First-principles data

At the DFT-r2SCAN level, Ni3PtAu4 (space group R-3m, rhombohedral) shows a ρ_calc of 16.09 g/cc, an average nearest-neighbor distance of 2.737 angstrom, a lattice parameter along the a axis of 5.589 angstrom, a c of 13.27 angstrom, an avg. distance from Pt to its 12 NNs of 2.766 angstrom and an avg. distance from Ni to its 12 NNs of 2.766 angstrom.
According to DFT-r2SCAN, LiHg2TlSe3S (space group Cm, monoclinic) has a ρ_calc of 6.658 g/cc, an average nearest-neighbor distance of 2.530 angstrom, a lattice parameter along the a axis of 8.553 angstrom, a unit-cell parameter b of 8.526 angstrom, a c of 7.379 angstrom and a β angle of the conventional unit cell of 125.2 degrees.
According to DFT-r2SCAN, AuTe2S (space group Cm, monoclinic) has a ρ_calc of 7.412 g/cc, an average nearest-neighbor distance of 2.524 angstrom, a lattice parameter along the a axis of 8.283 angstrom, a unit-cell parameter b of 3.817 angstrom, a c of 7.316 angstrom and a β angle of the conventional unit cell of 110.3 degrees.
At the DFT-r2SCAN level, Cs2K2H3Br (space group Pmmm, orthorhombic) shows a ρ_calc of 2.632 g/cc, an average nearest-neighbor distance of 3.096 angstrom, a lattice parameter along the a axis of 4.540 angstrom, a unit-cell parameter b of 6.356 angstrom, a c of 9.335 angstrom and an avg. distance from Cs to its 6 NNs of 3.236 angstrom.
According to DFT-HSE06, Mn2HgSeTe2 (space group Cm, monoclinic) (remark: not the ground state) has a ρ_calc of 5.694 g/cc, an average nearest-neighbor distance of 2.665 angstrom, a lattice parameter along the a axis of 14.77 angstrom, a unit-cell parameter b of 4.484 angstrom, a c of 6.273 angstrom and a β angle of the conventional unit cell of 115.2 degrees.
At the DFT-r2SCAN level, ScSeH (space group P-6m2) shows a ρ_calc of 4.954 g/cc, an average nearest-neighbor distance of 2.320 angstrom, a lattice parameter along the a axis of 3.612 angstrom, a c of 3.706 angstrom and an average Se-site bond length (12 nearest neighbors) of 2.790 angstrom.
According to DFT-r2SCAN, YNi3Au2 (space group P6/mmm, hexagonal) has a ρ_calc of 11.43 g/cc, an average nearest-neighbor distance of 2.630 angstrom, a lattice parameter along the a axis of 5.113 angstrom, a c of 4.229 angstrom and an average Au-site bond length (6 nearest neighbors) of 2.579 angstrom.
According to DFT-r2SCAN, CsK2BiF6 (space group R3, rhombohedral) has a ρ_calc of 4.174 g/cc, an average nearest-neighbor distance of 2.413 angstrom, a lattice parameter along the a axis of 6.628 angstrom, a c of 16.75 angstrom and an avg. distance from K to its 6 NNs of 2.667 angstrom.
At the DFT-r2SCAN level, MgCd3Te3Se (space group R3m, rhombohedral) shows a ρ_calc of 5.162 g/cc, an average nearest-neighbor distance of 2.710 angstrom, a lattice parameter along the a axis of 9.078 angstrom, a c of 11.13 angstrom and an average Mg-site bond length (4 nearest neighbors) of 2.745 angstrom.
According to DFT-HSE06, MgCd2ZnS4 (space group Pm) has a ρ_calc of 3.942 g/cc, an average nearest-neighbor distance of 2.427 angstrom, a lattice parameter along the a axis of 6.585 angstrom, a unit-cell parameter b of 4.035 angstrom, a c of 7.018 angstrom and a β angle of the conventional unit cell of 90.12 degrees.
At the DFT-r2SCAN level, W3Pt6CoCu2 (space group Cmmm, orthorhombic) shows a ρ_calc of 18.32 g/cc, an average nearest-neighbor distance of 2.694 angstrom, a lattice parameter along the a axis of 3.917 angstrom, a unit-cell parameter b of 11.75 angstrom, a c of 7.516 angstrom and an avg. distance from Cu to its 12 NNs of 2.710 angstrom.
At the DFT-r2SCAN level, ZrGe (space group Cmcm, orthorhombic) shows a ρ_calc of 7.253 g/cc, an average nearest-neighbor distance of 2.683 angstrom, a lattice parameter along the a axis of 3.828 angstrom, a unit-cell parameter b of 10.14 angstrom, a c of 3.865 angstrom and an average Ge-site bond length (9 nearest neighbors) of 2.793 angstrom.
According to DFT-r2SCAN, Hf4AsN2S (space group P-6m2, hexagonal) has a ρ_calc of 11.93 g/cc, an average nearest-neighbor distance of 2.372 angstrom, a lattice parameter along the a axis of 3.377 angstrom, a c of 11.97 angstrom and an average As-site bond length (6 nearest neighbors) of 2.695 angstrom.
At the DFT-r2SCAN level, HfPtGa (space group P63/mmc, hexagonal) shows a ρ_calc of 14.60 g/cc, an average nearest-neighbor distance of 2.692 angstrom, a lattice parameter along the a axis of 4.434 angstrom, a c of 5.925 angstrom and an average Hf-site bond length (14 nearest neighbors) of 2.958 angstrom.
According to DFT-r2SCAN, Zr4VCr3Ge4 (space group C2/m) (remark: doubtful: the cells may be in different spin or electronic states, so their differences needn't come from the stated change) has a ρ_calc of 6.908 g/cc, an average nearest-neighbor distance of 2.681 angstrom, an avg. distance from V to its 8 NNs of 2.668 angstrom and an avg. distance from Cr to its 8 NNs of 2.659 angstrom.
According to DFT-HSE06, LiRbNa2S2 (space group P4mm, tetragonal) has a ρ_calc of 2.209 g/cc, an average nearest-neighbor distance of 2.648 angstrom, a lattice parameter along the a axis of 4.683 angstrom, a c of 6.940 angstrom and an average Li-site bond length (9 nearest neighbors) of 3.505 angstrom.